scandium sesquisulfide (Sc2S3) (P-1, no. 2) / DFT (PBEsol) / shear modulus 38 GPa / Young's modulus E 97 GPa
Cu14In6Ga7IrO28 (11-20) surface (P-3, no. 147) / r2SCAN meta-GGA / γ_surf 0.85 J/m^2
Mg2TaN3 (C2/m, no. 12) / r2SCAN meta-GGA / volume per atom 10.4 Å^3/atom
Sc4GaS5 (R-3m, no. 166) / r2SCAN meta-GGA / K_0 73 GPa